Hf6C5(110) surface in C2/m, 14.1 Å thick layer | GGA-PBEsol | density of states within about 0.2 eV of the Fermi energy 0.358 states/eV per atom
InAlN2 in Cm | PET-MAD-S 1.6+D3(BJ) (machine-learned potential) | formation energy from the elements -0.86 eV per atom
t-HfO2(100) surface, 5.3 Å thick layer | HSE06@PBE | electron affinity 1.62 eV [expt.: HfO2 (phase not stated): electron affinity 2.5 eV]
AlIn2GaP4 in Pm | GW (G0W0 from PBEsol) | calculated energy band gap 1.83 eV [expt.: Al0.25Ga0.25In0.5P (alloy, F-43m): band gap 2.25 eV (disordered alloy, at direct-indirect crossover composition)]
CdZnSSe in R3m, neutral V_S center, cell size N_atoms = 28 | GGA-PBEsol | average outward relaxation of the first-neighbor shell around the defect -0.301 Å | largest displacement of a host atom 0.585 Å
Ba3SrH6N2Se12 in P-6, P_Se center (2-fold site), site fraction 1/12 | SCAN | net spin magnetisation per cell 1 μ_B | maximum spin magnetic moment on a single atom 0.440 μ_B
Hf2SSe3 in P-3m1, atomically thin sheet, 2-layer stack | HSE06@PBE | ionization energy 6.14 eV
SiSbAsO7 in P6_3 | GGA-PBE | formation energy from the elements -1.50 eV per atom
Sn, thin film exposing the (001) face, ~9 Å thick | GGA-PBEsol | calculated energy band gap 0.00 eV
Na2H in P-3m1, neutral H interstitial, 27-atom cell | r²SCAN | density of states within about 0.4 eV of the Fermi energy 0.164 states/eV per atom
ZrTi3Si4 in Pm, neutral Zr-on-Ti antisite (site 2 of 3), 32-atom cell | revTPSS | density of states within about 0.4 eV of the Fermi energy 0.383 states/eV per atom
Cd2Zn2S3Te in P3m1 | HSE06+D3(BJ) | calculated max. energy gap near E_F 0.335 eV | calculated occupied-unoccupied gap 0.335 eV
ε-Fe(10-10) surface, 12.8 Å thick layer | GGA-PBE (remark: doubtful) | mean distance to the closest neighbouring atom 2.385 Å | extent of the slab's atomic coordinates along the surface normal 11.15 Å | minimum distance between any two atoms 2.361 Å
ZrHf5C6 in C2/m | GGA-PBE | V/N 12.6 A^3/atom
beta-GaN | GGA-PBEsol | calculated max. energy gap near E_F 1.729 eV | calculated occupied-unoccupied gap 1.729 eV [expt.: band gap 3.28 eV (zincblende)]
ZnSiN2 in R-3m | MACE-MPA-0 (machine-learned potential) | stiffness matrix element C11 422.2 GPa | stiffness matrix element C12 116.6 GPa | stiffness matrix element C13 46.56 GPa | stiffness matrix element C33 324.6 GPa | stiffness matrix element C44 -13.49 GPa
MgZn4S5, thin film exposing the (11-20) face, ~8 Å thick, indexed on the ordered crystal's axes, outermost S replaced by Te | revPBE | ionization energy 5.52 eV
zinc-blende ZnSe(110) surface, 10.1 Å thick layer | PBEsol+D3(BJ) (remark: doubtful: it includes the strain energy of another functional's geometry) | surface energy σ 0.71 J/m² [expt.: surface energy 0.6 J/m² ((110) face, fracture energy, fracture experiments)]
NaLiTi4O8 in F-43m | GFN1-xTB (tight binding) | calculated energy band gap 0.00 eV
HfSiC2 in P3m1, neutral V_Hf center (site 3 of 3), 36-atom supercell, referenced to the pure elements | GGA-PBE | E_f 7.88 eV
gamma-Y2Si2O7(010) surface, 16.2 Å thick layer | HSE06@PBE | calculated smallest direct gap 5.967 eV
L10 PdAu | LDA | polarization-averaged intraband plasma energy 6.560 eV | bare in-plane plasma frequency ω_p,ab 6.766 eV | ω_p ∥ c 6.128 eV | ⟨ρλ⟩ (orientational average) 9.240 10⁻¹⁶ Ω m² | basal-plane ρλ 8.255 10⁻¹⁶ Ω m² | (ρλ)_c 12.13 10⁻¹⁶ Ω m²
In5GaN6 in P31m | PET-OMAD-S (machine-learned potential) | V/N 14.8 A^3/atom
InGa4P5 in R3m | GGA-PBEsol | hole conductivity effective mass (directional harmonic mean) 0.250 m0